Computed values

Cu3AlGa2Te6 (Cm), Cm order with 33% unlike pairs; PBEsol; formation energy -0.2 eV per atom
Cu3AgCd2Si2S4Te4 (C2); r²SCAN+D4 (remark: doubtful: it includes the strain energy of another functional's geometry); formation energy -0.4 eV per atom
SbAl4N2As3 (I-4m2); PET-MAD-S 1.6 (machine-learned potential); formation energy -0.4 eV per atom
TiSn3S7Se (R3m); HSE06; formation energy -0.6 eV per atom
TaNb3As4 (Cm); PBEsol; formation energy -0.7 eV per atom
AlAuB4 (P6/mmm); LDA; formation energy 0.3 eV per atom
SrCu2S2 (P-3m1); r²SCAN; formation energy -1.1 eV per atom
SbSeCl (Cm); rVV10; formation energy -0.6 eV per atom